Task: estimate the MACE-MPA-0 (machine-learned potential) result for Sc$_{4}$NiPt$_{2}$Pd in R$\bar{3}$m.
Answer: shear modulus (Hill average) 40.63 GPa, Young's modulus (Hill average) 109.5 GPa, elastic constant C11 177.1 GPa, elastic constant C12 93.37 GPa, elastic constant C13 87.39 GPa and elastic constant C33 185.1 GPa

Q: What does MACE-MPA-0 (machine-learned potential) give for LiNiGa6 in P4/mmm?
A: The shear modulus (Hill average) is 18.77 GPa, the Young's modulus (Hill average) is 50.61 GPa, the elastic constant C11 is 80.02 GPa, the elastic constant C12 is 30.07 GPa, the elastic constant C13 is 48.25 GPa and the elastic constant C33 is 99.78 GPa.

Task: estimate the r2SCAN meta-GGA result for CdZn$_{3}$Te$_{4}$ in I$\bar{4}$2m.
Answer: shear modulus (Hill average) 22.20 GPa, Young's modulus (Hill average) 57.61 GPa, elastic constant C11 66.58 GPa, elastic constant C12 37.89 GPa and elastic constant C13 37.86 GPa

Q: What does PET-OMat-S (machine-learned potential) give for Y2CoIn8 in P4/mmm (on the lattice of Sc2CoIn8)?
A: The shear modulus (Hill average) is 36.23 GPa, the Young's modulus (Hill average) is 93.79 GPa, the elastic constant C11 is 118.5 GPa, the elastic constant C12 is 49.67 GPa, the elastic constant C13 is 55.76 GPa and the elastic constant C33 is 126.1 GPa.

Q: What does MACE-MPA-0 (machine-learned potential) give for Sr$_{4}$Bi$_{2}$Se in I4/mmm?
A: The shear modulus (Hill average) is 8.19 GPa, the Young's modulus (Hill average) is 22.08 GPa, the elastic constant C11 is 55.60 GPa, the elastic constant C12 is 4.53 GPa, the elastic constant C13 is 9.59 GPa and the elastic constant C33 is 59.16 GPa.

Task: estimate the DFT (PBEsol) result for MgMnF$_{6}$ in P312.
Answer: shear modulus (Hill average) 39.64 GPa, Young's modulus (Hill average) 98.79 GPa, elastic constant C11 101.0 GPa, elastic constant C12 36.80 GPa, elastic constant C13 45.17 GPa and elastic constant C33 135.8 GPa

Q: What does MACE-MPA-0 (machine-learned potential) give for Nb$_{2}$Ni$_{3}$Si$_{4}$ in P$\bar{3}$m1?
A: The shear modulus (Hill average) is 45.94 GPa, the Young's modulus (Hill average) is 126.4 GPa, the elastic constant C11 is 217.9 GPa, the elastic constant C12 is 114.6 GPa, the elastic constant C13 is 149.8 GPa and the elastic constant C33 is 291.8 GPa.

Q: What does PET-OMat-S (machine-learned potential) give for La$_{6}$InSn$_{2}$ in P$\bar{6}$2m?
A: The shear modulus (Hill average) is 11.72 GPa, the Young's modulus (Hill average) is 31.84 GPa, the elastic constant C11 is 55.03 GPa, the elastic constant C12 is 33.46 GPa, the elastic constant C13 is 33.50 GPa and the elastic constant C33 is 37.50 GPa.

Q: What does SevenNet-0 (machine-learned potential) give for Cs2RhCl2Br4 in I4/mmm?
A: The shear modulus (Hill average) is 2.68 GPa, the Young's modulus (Hill average) is 7.35 GPa, the elastic constant C11 is 12.88 GPa, the elastic constant C12 is 6.38 GPa, the elastic constant C13 is 8.09 GPa and the elastic constant C33 is 13.69 GPa.

Q: What does Stillinger-Weber (force field) give for HgZnSe$_{2}$ in Cm (54% unlike-species pairs, Cm ordering)?
A: The shear modulus (Hill average) is 22.82 GPa, the Young's modulus (Hill average) is 60.68 GPa, the highest zone-centre vibration of the computed cell is 315.1 cm⁻¹, the energy relative to the Cm order with 58% unlike pairs is 4.361 meV/atom, the Poisson's ratio (Hill average) is 0.330 and the longitudinal speed of sound in a polycrystal is 3.591 km/s.

Task: estimate the PET-OMAD-S (machine-learned potential) result for InAl$_{2}$P$_{2}$Sb in Cm.
Answer: shear modulus (Hill average) 31.95 GPa, Young's modulus (Hill average) 82.34 GPa, Poisson's ratio (Hill average) 0.288, Vickers hardness (empirical estimate) 4.825 GPa, longitudinal speed of sound in a polycrystal 5.200 km/s and transverse speed of sound in a polycrystal 2.835 km/s

Q: What does PET-MAD-S 1.6 (machine-learned potential) give for Mg8Pt4Pd2LiZn in P2/m?
A: The shear modulus (Hill average) is 35.76 GPa, the Young's modulus (Hill average) is 94.24 GPa, the Poisson's ratio (Hill average) is 0.318, the longitudinal speed of sound in a polycrystal is 4.022 km/s, the transverse speed of sound in a polycrystal is 2.080 km/s and the elastic Debye temperature is 276.2 K.

Task: estimate the r2SCAN meta-GGA result for In$_{5}$C$_{3}$N in P6$_{3}$mc.
Answer: shear modulus (Hill average) 55.07 GPa, Young's modulus (Hill average) 142.0 GPa, elastic constant C11 201.4 GPa, elastic constant C12 99.71 GPa, elastic constant C13 59.68 GPa and elastic constant C33 179.1 GPa

Task: estimate the PET-OMat-S+D3(BJ) (machine-learned potential) result for Li$_{2}$HgSiS$_{2}$Se$_{2}$ in Fmm2.
Answer: shear modulus (Hill average) 16.77 GPa, Young's modulus (Hill average) 44.39 GPa, Poisson's ratio (Hill average) 0.323, longitudinal speed of sound in a polycrystal 3.794 km/s, transverse speed of sound in a polycrystal 1.939 km/s and elastic Debye temperature 232.2 K

Q: What does SevenNet-0 (machine-learned potential) give for Mg2ZnCdO4 in P-1?
A: The shear modulus (Hill average) is 56.96 GPa, the Young's modulus (Hill average) is 151.3 GPa, the highest zone-centre vibration of the computed cell is 521.0 cm⁻¹, the energy relative to the C2/m order is 0.378 meV/atom, the Poisson's ratio (Hill average) is 0.328 and the longitudinal speed of sound in a polycrystal is 6.327 km/s.

Q: What does PET-OMat-S (machine-learned potential) give for Sn$_{4}$SbAs$_{2}$ in Ama2?
A: The shear modulus (Hill average) is 5.42 GPa, the Young's modulus (Hill average) is 15.32 GPa, the highest zone-centre vibration of the computed cell is 186.3 cm⁻¹, the energy relative to the I-42m order is 19.33 meV/atom, the Poisson's ratio (Hill average) is 0.413 and the longitudinal speed of sound in a polycrystal is 2.561 km/s.

Task: estimate the PET-MAD-S 1.6+D3(BJ) (machine-learned potential) result for PoBiBr in P3m1.
Answer: shear modulus (Hill average) 11.89 GPa, Young's modulus (Hill average) 30.80 GPa, elastic constant C11 48.38 GPa, elastic constant C12 15.87 GPa, elastic constant C13 17.87 GPa and elastic constant C33 30.23 GPa

Q: What does r²SCAN+rVV10 give for HfRh3B in Pm-3m?
A: The shear modulus (Hill average) is 114.7 GPa, the Young's modulus (Hill average) is 298.6 GPa, the elastic constant C11 is 450.2 GPa, the elastic constant C12 is 151.5 GPa, the elastic constant C44 is 96.00 GPa and the Poisson's ratio (Hill average) is 0.302.

Q: What does PET-MAD-S 1.6 (machine-learned potential) give for MgAlInS$_{2}$Te$_{2}$ in C2?
A: The shear modulus (Hill average) is 17.24 GPa, the Young's modulus (Hill average) is 44.00 GPa, the Poisson's ratio (Hill average) is 0.276, the longitudinal speed of sound in a polycrystal is 3.756 km/s, the transverse speed of sound in a polycrystal is 2.089 km/s and the elastic Debye temperature is 225.1 K.

Task: estimate the PET-OMat-S (machine-learned potential) result for Pt$_{4}$PdNi$_{5}$ in P4/mmm.
Answer: shear modulus (Hill average) 81.24 GPa, Young's modulus (Hill average) 215.2 GPa, elastic constant C11 330.7 GPa, elastic constant C12 133.8 GPa, elastic constant C13 167.5 GPa and elastic constant C33 246.5 GPa

Q: What does EAM (force field) give for Al$_{4}$Ni$_{3}$Ag in P$\bar{4}$m2?
A: The shear modulus (Hill average) is 37.54 GPa, the Young's modulus (Hill average) is 101.0 GPa, the elastic constant C11 is 143.1 GPa, the elastic constant C12 is 92.38 GPa, the elastic constant C13 is 93.05 GPa and the elastic constant C33 is 133.9 GPa.

Task: estimate the DFT (PBEsol) result for BeCdO$_{2}$ in I$\bar{4}$2d.
Answer: shear modulus (Hill average) 58.43 GPa, Young's modulus (Hill average) 155.1 GPa, elastic constant C11 248.2 GPa, elastic constant C12 124.5 GPa and elastic constant C13 129.8 GPa

Task: estimate the DFT (PBEsol) result for ScIn$_{3}$C$_{3}$ in P6$_{3}$/mmc.
Answer: shear modulus (Hill average) 73.79 GPa, Young's modulus (Hill average) 185.0 GPa, elastic constant C11 257.8 GPa, elastic constant C12 112.7 GPa and elastic constant C13 59.47 GPa

Task: estimate the MACE-MPA-0+D3(BJ) (machine-learned potential) result for In2Ga4Te3S3 in Cm.
Answer: shear modulus (Hill average) 14.87 GPa, Young's modulus (Hill average) 37.70 GPa and Poisson's ratio (Hill average) 0.268